Computed values

With transition-state theory on optB88-vdW//r²SCAN+rVV10, we obtain for the reaction [C2H3O2]* + HfCp(NMe2)3 → NMe2* + [C2H3O2]Hf(C5H5)(NMe2)2 (HfCp(NMe2)3 = (cyclopentadienyl)tris(dimethylamido)hafnium) at a full inhibitor layer of acetic acid (bound by AcOH + OH* → C2H3O2* + H2O; 3.4 per nm²), less one molecule per cell, on amorphous SiO2 with 4.1 OH/nm² (1.45 nm² cell, gas at 10 Pa) (remark: not checked against measurements; an unconfirmed saddle; one patch of a glass that a learned potential made; the separated products may be too high; the slab has a lower form; with estimated vibrations) a log10 of the site-normalised net rate (s⁻¹) at 150 °C, parallel reactions not considered of -6.7, a log10 of the site-normalised net rate (s⁻¹) at 250 °C, parallel reactions not considered of -6.4 and a log10 of the site-normalised net rate (s⁻¹) at 350 °C, parallel reactions not considered of -6.2.